Calculated properties

formula	space group	theory	remark	net magnetic moment [μB per atom]
Ni<sub>2</sub>GeSi	Pmmn, No. 59	r2SCAN	-	0.00
Ti<sub>2</sub>Mo<sub>2</sub>Ru	R-3m, No. 166	r2SCAN	-	0.00
HfNi6Si4	P-6m2	r2SCAN	-	0.00
Ta3Re3O	Fd-3m	r2SCAN	-	0.00
MgAl<sub>2</sub>Ta<sub>2</sub>WN<sub>6</sub>	Cmcm, No. 63	r2SCAN	-	0.00
CaHfGe2Se6	R3	HSE06+D3	-	0.00
Mg<sub>2</sub>ZnBeTe<sub>4</sub>	I-4, No. 82	HSE06	-	0.00
LiCo<sub>3</sub>GeO<sub>8</sub>	R-3m, No. 166	r2SCAN	the magnetic order is undecided	0.15
BaIr<sub>2</sub>O<sub>6</sub>	P-31m, No. 162	r2SCAN	-	0.00
Mn<sub>2</sub>CrSbO<sub>6</sub>	R32, No. 155	r2SCAN+U	-	0.00
LiCuAl<sub>2</sub>S<sub>4</sub>	Pc, No. 7	r2SCANh	-	0.00
Sr3Al3TaSi2O14	P321	HSE06	-	0.00
PdSi4Se8	P-4	r2SCAN+rVV10	-	0.00
Li<sub>2</sub>Ca<sub>6</sub>NiCu<sub>3</sub>As<sub>6</sub>	P-62m, No. 189	BEEF-vdW	-	0.00
MgAl<sub>2</sub>O<sub>4</sub>	Imma, No. 74	r2SCAN	-	0.00
Ti<sub>2</sub>TaPtC<sub>2</sub>Bi	P2/m, No. 10	r2SCAN	-	0.00
ZrInAl2	P4/mmm	r2SCAN	-	0.00
C53O	F-43m	HSE06	-	0.00
Pd4InAl	Pmc21	r2SCAN+rVV10	-	0.00
BaGeP2	P41212	r2SCAN	-	0.00
Be<sub>3</sub>N<sub>2</sub>	Ia-3, No. 206	r2SCAN+rVV10	-	0.00
Ba<sub>4</sub>Hf<sub>2</sub>C<sub>2</sub>O<sub>7</sub>	P4/nmm, No. 129	r2SCAN	-	0.00
In<sub>2</sub>Ti<sub>6</sub>N<sub>7</sub>	P-3m1, No. 164	r2SCAN	-	0.00
Mn<sub>3</sub>CoAs<sub>3</sub>	Pnma, No. 62	r2SCAN	-	1.74